DFT results

compound  symmetry  case  method  remark  lowest principal value of the saddle's elastic dipole less the ground state's orientation average (positive if it expands the crystal) [eV]  middle principal value of the saddle's elastic dipole less the ground state's orientation average (positive if it expands the crystal) [eV]  highest principal value of the saddle's elastic dipole less the ground state's orientation average (positive if it expands the crystal) [eV]
hexagonal GeO$_{2}$  -  interstitial Cu diffusion, path: the lowest for long-range travel along one line, charge +2  DFT-r2SCAN  a rival form or path lies close; the supercell may bias an open shell's anisotropy; not checked against measurements  -0.6  1.2  1.8
rhombohedral AlLaO$_{3}$  -  interstitial Co diffusion, path: the lowest for long-range travel, charge 0  DFT-PBEsol  rough, as the host's stress is far from linear; a rival form or path lies close; the supercell may bias an open shell's anisotropy; depends on the cell's size; not checked against measurements  0.5  6.3  12.1
N$_{2}$OSi$_{2}$  Cmc2$_{1}$, no. 36  interstitial S diffusion, path: the lowest for long-range travel along one line, charge -2  DFT-HSE06  not checked against measurements  -5.5  2.2  4.5
Ni  Fm-3m  V migration by the vacancy mechanism, path: the lowest for long-range travel, on Ni's site, paired with a vacancy of Ni  DFT-PBEsol  the same calculation in RPBE missed its lab check  -1.1  0.0  8.4
hexagonal La$_{2}$O$_{3}$  P$\bar{3}$m1, no. 164  interstitial Ta diffusion, path: the lowest for long-range travel within one plane, charge +2  DFT-r2SCAN  a rival form or path lies close; the supercell may bias an open shell's anisotropy; not checked against measurements  8.2  11.5  14.4
hcp Ti  -  interstitial He diffusion, path: the lowest for long-range travel  DFT-r2SCAN  a rival form or path lies close; the same calculation in PBEsol missed its lab check  -1.8  -0.5  2.5
zinc blende GaP  F$\bar{4}$3m, no. 216  interstitial Sb diffusion, path: the lowest for long-range travel, charge -1  DFT-HSE06  a rival form or path lies close; not checked against measurements  -11.9  2.9  5.1
cubic O$_{3}$Y$_{2}$  Ia$\bar{3}$, no. 206  interstitial Be diffusion, path: the lowest for long-range travel, charge +2  DFT-HSE06  a rival form or path lies close; not checked against measurements  -13.1  -1.2  -0.1